Computed values

| Compound | Case | Functional | Remark | Δ‡G at 25 °C (greatest increase from the reactants or any preceding local minimum) [kJ/mol] | log10 of the per-bond transition state theory rate in s⁻¹ at 25 °C in 1 M etchant |
|---|---|---|---|---|---|
| the aqueous cleavage of the Si-O bond of Si(CH3)(OH)2-OSiH3 (a cluster model of a low-k organosilicate) by HF | 2 further explicit waters, etchant at 1 mol/L, associative path | PBE0-D3(BJ)/SMD//B3LYP-D4 | this method missed its lab check | 69.1 | 0.7 |